YPtCrO5 [P212121] | r2SCAN+U | formation enthalpy -2.29 eV atom⁻¹